{"formula": "Ga₂AsP(100) [P4̄m2] [zincblende (110)] deposited on BaTiO₃(010) [Amm2]", "xc": "r2SCAN+rVV10", "work of separation [J m-2]": 1.25, "d_min (film–substrate) [Å]": 1.97, "interface dipole potential [eV]": 1.91}
{"formula": "RhTe(101̄0) [P6₃/mmc] deposited on PtO₂(100) [Pnnm]", "xc": "r2SCAN+rVV10", "remark": "this method failed a lab check: work of separation", "work of separation [J m-2]": 1.61}